Calculated properties

compound & symmetry & system & theory & remark & magnetization M [μB/atom] \\
\hline
VMn₂Al₅ & I4/mmm & (100)-oriented surface, film thickness 9.5 Å & r²SCAN & doubtful & 0.75 \\
Ba₂CuP₂O₈ & C2/m & (001)-oriented surface, film thickness 19.8 Å & HSE & not the ground state & 0.08 \\
MoSn₂O₆ & P4₂/mnm & - & r²SCAN & - & 0.22 \\
EuFe₂P₂ & I4/mmm & (101)-oriented surface, film thickness 10.6 Å & r²SCAN & - & 1.83 \\
CoPt2Ni & - & (100) film, about 9 Å thick ({110} on the underlying tetragonal axes) & GGA-PBEsol & - & 0.85 \\
LuY₂Co₉ & R3̄m & - & r²SCAN & - & 0.99 \\
NaCl-type gadolinium bismuthide & - & (001)-oriented surface, film thickness 15.7 Å & GGA-PBEsol & - & 3.50 \\
VPt₃ & P6₃/mmc & (0001)-oriented surface, film thickness 4.5 Å & AM05 & - & 0.06 \\